Computed values

| crystal | symmetry | system | method | remark | result |
|---|---|---|---|---|---|
| Cr2FeTe4(100) surface | No. 12 | a half-occupied layer of Fe termination above 2 Te | r²SCAN | - | surface relaxation Δz of the outer Fe atoms (relative to the slab center, outward positive) -0.52 Å |
| VCu3Se4 | No. 215 | H_i center, at the allowed chemical potentials that minimize its formation energy | r2SCAN with HSE06 band edges | - | defect formation energy ΔHD,q (q = +1, EF = EV) 1.24 eV; defect formation energy ΔHD,q (q = 0, EF = EV) 2.00 eV; defect formation energy ΔHD,q (q = -1, EF = EV) 3.31 eV |
| Sr2IrO5 | Pnma | (100) surface, ending in half a plane of O over Sr, O and SrIrO2 | r²SCAN | - | offset of occupied surface levels above the VB edge 0.44 eV; direction-averaged surface stress (tensile positive) 0.1 N/m |
| diamond cubic Si | No. 227 | Si_i center | r2SCAN with HSE06 band edges | further charges may be stable | E_ZPL (hole capture, initial charge 0) 0.62 eV; relaxation energy for hole capture in charge state 0 0.54 eV; mean phonon energy ħω for hole capture at q = 0 14 meV; lower limit on the Huang–Rhys factor for hole capture by a center of charge 0 37.3; classical barrier for nonradiative hole capture in charge state 0 0.00 eV |
| V0.5Sn0.5O2 | No. 51 | statistically disordered mixed crystal | r2SCAN+U | - | mean V–O NN distance 1.96 Å; mean Sn–O NN distance 2.05 Å |
| HfScCuSe4 | No. 74 | V_Hf center, at the allowed chemical potentials that minimize its formation energy | r2SCAN with HSE06 band edges | - | defect formation energy at mid-gap 2.84 eV |
| HfZrO4 | Pc | Mg on Hf's site next to Sc on Hf's site, an ordered alloy | HSE | the host may rearrange around Mg_Hf–Sc_Hf(+2); the host may rearrange around Mg_Hf(+1); a lower state of Mg_Hf(+1) may be missing; the host may rearrange around Sc_Hf(+1) | binding energy for Fermi level at the host's own trapped hole's level (isolated defects minus complex) 1.15 eV |
| CdTe | F-43m | Al migration by the interstitial mechanism, zinc-blende, charge +1 | HSE | - | three-dimensional migration energy 0.68 eV |
| beta-AlCaF5(10-4) surface | - | 2 F termination above CaAlF, from the bulk band edges | r²SCAN | - | VBM depth below vacuum 8.76 eV |
| V3AlO9 | No. 15 | Tb_V center, crystallographic site 8f, atomic coordinates (0.12, 0.1, 0.18) | r2SCAN with HSE06 band edges | 4f levels left out | ε(−/2−) − Ev 2.43 eV; Ec − ε(−/2−) 1.47 eV |
| InSe2(11-2) surface | No. 12 | 2 Se termination above In | r2SCAN+rVV10 | - | surface formation energy 0.39 J/m^2 |
| SnSr2S4 | No. 40 | Sr_Sn center, at the allowed chemical potentials that minimize its formation energy | r2SCAN+rVV10 with HSE06 band edges | - | defect formation energy ΔHD,q (q = +4, EF = EV) 0.82 eV; defect formation energy ΔHD,q (q = +3, EF = EV) 0.69 eV; defect formation energy ΔHD,q (q = +2, EF = EV) 1.16 eV; defect formation energy ΔHD,q (q = +1, EF = EV) 2.54 eV; defect formation energy ΔHD,q (q = 0, EF = EV) 3.52 eV; defect formation energy ΔHD,q (q = -2, EF = EV) 6.65 eV |
| SrSbS2F | No. 2 | O_F center, Wyck. 2i, x/a = 0.5, y/b = 0.25, z/c = 1.0 | r2SCAN+rVV10 with HSE06 band edges | - | unpaired-spin count for q = +2 1; unpaired-spin count for q = +1 0.00; unpaired-spin count for q = -1 0.00 |
| Na4CdU3N8 | R-3m | interstitial H | r2SCAN with HSE06 band edges | - | E_ZPL (hole capture, initial charge 0) 1.78 eV; relaxation energy for hole capture in charge state 0 0.40 eV; mean phonon energy ħω for hole capture at q = 0 80 meV; classical barrier for nonradiative hole capture in charge state 0 1.20 eV; luminescence peak if a centre of charge 0 captures a hole radiatively 1.38 eV; emission bandwidth at 300 K for hole capture by a center of charge 0 0.44 eV |
| Mn2Hf(10-10) surface | No. 194 | Mn termination above 2 Hf | r²SCAN | - | direction-averaged surface stress (tensile positive) -0.1 N/m |
| Zn4Se3S | P-43m | neutral S vacancy, S-rich | r²SCAN | - | formation energy of the unrelaxed defect 4.59 eV; variation of the total magnetic moment 0.0 μ_B |
| 1T-ZrTe2(0001) surface | No. 164 | Te termination above Zr | r2SCAN+rVV10 | - | surface relaxation Δz of the outer Te atoms (relative to the slab center, outward positive) 0.02 Å |
| quartz (SiO2) | No. 154 | C_O–Li_i pair | HSE | - | binding energy for Fermi energy at mid-gap (isolated defects minus complex) 0.49 eV; binding energy for neutral defects (isolated defects minus complex) 4.03 eV |
| LaCuZr2N4 | Cmcm | (001) surface, ending in half a plane of LaCuN over N | r²SCAN | - | offset of occupied surface levels above the VB edge 0.15 eV; direction-averaged surface stress (tensile positive) 0.3 N/m |
| BiInSe3 | R3m | Bi vacancy, in the growth that favours it most | r2SCAN+rVV10 with HSE06 band edges | - | defect formation energy ΔHD,q (q = +1, EF = EV) 0.75 eV; defect formation energy ΔHD,q (q = 0, EF = EV) 1.70 eV; defect formation energy ΔHD,q (q = -1, EF = EV) 2.01 eV; defect formation energy ΔHD,q (q = -3, EF = EV) 2.35 eV |
| A15 V3Au | Pm-3n | neutral Au vacancy, Au-rich | r²SCAN | ends as V on Au's site beside a vacancy of V | defect formation energy 2.77 eV |
| Zr6CON(001) surface | No. 102 | Zr2N termination above Zr2C | r²SCAN | - | vacuum work function 3.04 eV |
| Ba4TiP4 | P-43n | (210) surface, ending in P (out of Ba5P2) over Ba, P, Ba2P (out of Ba5P), Ti, 4 Ba (out of Ba5P) and P, from the bulk band edges | r2SCAN+rVV10 | - | E_vac − E_CBM 2.08 eV |
| Ni4FeY(001) surface | No. 65 | FeNi2 termination above YNi2 | r²SCAN | - | vacuum work function 4.55 eV |